Simulation summary

[r²SCAN] Hf2TiRh3 [P-3m1, #164]: lightness in the CIE L*a*b* color space = 65, colour parameter a* = 7, b* = -3, chroma C* = 8
[r2SCAN+rVV10] C6H21BN3P [Cc, #9]: NN C–H separation = 1.09 Å, NN H–B separation = 1.21 Å, NN C–N separation = 1.45 Å, NN P–N separation = 1.65 Å
[r²SCAN] AgGa3Al2 [C2/m]: real part ε1 of the complex permittivity for 633 nm light = -44, imaginary relative permittivity (2nk) at 633 nm = 25
[r²SCAN] η2-CuAl: ωp = 6.70 eV, rms band velocity at the Fermi level = 11.0 ×10⁵ m/s, bulk resistivity × electron mean free path = 12.4 ×10⁻¹⁶ Ω m², lowest plasma frequency ωp = 5.77 eV, maximum plasma frequency = 7.14 eV, ρ × λ (best axis) = 11.0 ×10⁻¹⁶ Ω m²
[r2SCAN+rVV10 shifted to the HSE06 gap] CsKLiI3 [Cmcm, #63]: E_onset (direct absorption, α = 1/μm) = 5.06 eV, calculated offset of the absorption onset above the band gap = 0.08 eV, E_onset (direct absorption, α = 10/μm) = 5.88 eV, direct absorption coefficient at 589 nm = 0.00 per μm, ideal PCE at 0.5 μm absorber thickness (direct transitions only) = 0.0 %
[r²SCAN] FeB4 [P63/mmc, #194]: ΔEf = -0.05 eV/atom
[r2SCAN+U+rVV10] Ca3Fe2O5Cl2 [I4/mmm, #139]: electron density-of-states effective mass = 30 m0, effective density of states in the conduction band at 300 K = 4.1e+21 per cm³, CB1–CB2 separation within the CBM spin channel = 0.00 eV, valence-band hole effective mass = 1.1 m0, hole DOS mass mdh = 4.1 m0, 300 K effective density of valence-band states NV = 2.1e+20 per cm³
[r²SCAN] LaCo2BC [Cmcm]: n(La 5d) per atom summed over filled states = 2.3, centre of gravity of the occupied La 5d states with respect to the Fermi energy = -3.63 eV, n(La 4f) per atom summed over filled states = 0.2, centre of gravity of the occupied La 4f states with respect to the Fermi energy = -2.37 eV, n(Co 3d) per atom summed over filled states = 7.7, centre of gravity of the occupied Co 3d states with respect to the Fermi energy = -2.22 eV